Formula	Symmetry	Case	Method	Remark	Result
hexagonal Os	P63/mmc	vacancy-assisted cobalt migration, substitutional on the Os site, paired with V_Os	PBEsol on r²SCAN geometries	not checked against measurements	migration barrier (within the (001) plane) 2.87 eV; upper bound on the migration barrier (in all three dimensions) 2.99 eV; top of the highest hop in which the guest moves (above the lowest guest-vacancy pair) 2.21 eV; solute-vacancy binding energy (positive if they attract) 0.14 eV
cubic TiN	Fm-3m	Na_i diffusion	RPBE on r²SCAN geometries	not checked against measurements	migration barrier (in all three dimensions) 0.63 eV; solution energy at the highest saddle (against bulk Na) 10.39 eV
single aluminum adatom on the aluminum-terminated (101) face of Os2Al3-structured Ru2Al3	-	bulk-terminated, minimum-surface-energy termination	RPBE	the same calculation in r2SCAN missed its lab check on pure metals' adatoms; this ideal face wouldn't be stable in equilibrium; uses lower magnetic states in which it wasn't relaxed	migration barrier (along [010]) 0.96 eV
diffusion of the pair of substitutional Cr and a vacancy on Al sites in bulk corundum Al2O3	-	defect charge state -3	HSE06	not checked against measurements; no finite-size charge correction	migration barrier 2.98 eV
zinc-blende GaAs	F-43m	F migration by the interstitial mechanism, path: the lowest for long-range travel, charge -1	HSE06	-	migration barrier 1.02 eV
diamond-cubic Ge	Fd-3m	Al_i diffusion, path: the lowest for long-range travel, charge +1	r2SCAN	-	migration barrier 0.97 eV
wurtzite AlN	P63mc	V_N-mediated As_N diffusion, path: the lowest for long-range travel within one plane, charge +1	HSE06	not checked against measurements	migration barrier 5.04 eV
TiB2	P6/mmm	Al migration by the interstitial mechanism	optB86b-vdW on r²SCAN geometries	not checked against measurements	migration barrier (within the (001) plane) 2.26 eV; migration barrier (in all three dimensions) 2.68 eV; energy of the true interstitial above the lowest form, where it takes a host atom's site 2.13 eV; migration barrier as a true interstitial, never resting on a host atom's site 0.14 eV
hexagonal close-packed Ti	-	V_Ti-mediated Zn_Ti diffusion, path: the lowest for long-range travel within one plane	PBEsol	-	migration barrier 0.79 eV
ferroelectric orthorhombic HfO2	-	Si_i diffusion, path: the lowest for long-range travel along one line, charge 0	HSE06	not checked against measurements	migration barrier 1.36 eV
the Mo adatom on Mo/Si-terminated A15 Mo3Si(100)	-	ideal cut, lowest-energy termination	r2SCAN	this method missed its lab check on pure metals' adatoms	migration barrier (along the faster of two perpendicular surface axes) 1.71 eV; activation energy of diffusion, formation plus migration (along the faster of two perpendicular surface axes, stoichiometric crystal at 300 °C) 3.06 eV; migration barrier (along the slower of two perpendicular surface axes) 1.81 eV; activation energy of diffusion, formation plus migration (along the slower of two perpendicular surface axes, stoichiometric crystal at 300 °C) 3.17 eV
cubic Al3Sc	Pm-3m	vacancy-assisted gallium migration, substitutional on the Al site, paired with V_Al	optB86b-vdW on r²SCAN geometries	not checked against measurements; activation energies built on it missed their lab check	migration barrier (in all three dimensions) 1.00 eV; top of the highest hop in which the guest moves (above the lowest guest-vacancy pair) 0.78 eV
diffusion of the Mo self-interstitial along the coincidence interface of tetragonal MoSi2(110) with Ti(0001)	-	commensurate 4:9 supercell, rotated 0.1°, with Ti strained 2.8%/2.5%	RPBE	the same calculation in r2SCAN missed its lab check; an idealized interface; metastable, as the host can rebuild around the defect	migration barrier (along [-111]) 0.69 eV; migration barrier (in the plane, perpendicular to [-111]) 0.69 eV; migration barrier in the easiest direction minus the bulk's -0.57 eV; migration barrier in the easiest direction minus the bulk's, plus the segregation energy -5.61 eV
WC	P-6m2	Na migration by the vacancy mechanism, on W's site, paired with a vacancy of W	optB86b-vdW on r²SCAN geometries	not checked against measurements; activation energies built on it missed their lab check	migration barrier (within the (001) plane) 3.68 eV; upper bound on the migration barrier (in all three dimensions) 4.17 eV; top of the highest hop in which the guest moves (above the lowest guest-vacancy pair) 1.12 eV
C54 TiSi2	-	B_i diffusion, path: the lowest for long-range travel along one line	PBEsol	not checked against measurements	migration barrier 1.77 eV; migration volume (positive if pressure raises the barrier) 4.8 Å³; slope of the migration barrier with tensile biaxial strain in the (001) plane -124 meV/%; slope of the migration barrier with tensile strain under uniaxial stress along [100] -44 meV/%
body-centered cubic Nb	-	V_Nb-mediated Re_Nb diffusion, path: the lowest for long-range travel	r2SCAN	-	migration barrier 1.91 eV